* a free-standing (111) film of 3 cation layers cut from polar orthorhombic (Pca21) ZrO2, polar axis c, with 4 H2O taken up on each face and 1 × (H⁺ taken off on the positive face and H⁺ added on the negative face) per 46 Å² cell: r2SCAN+rVV10 (remark: not checked against measurements) film-center polar displacement along the bulk polar direction divided by the bulk polar displacement 113 %, modulus of the in-plane polar displacement uIP (cations relative to anions, slab centre) 0.264 Å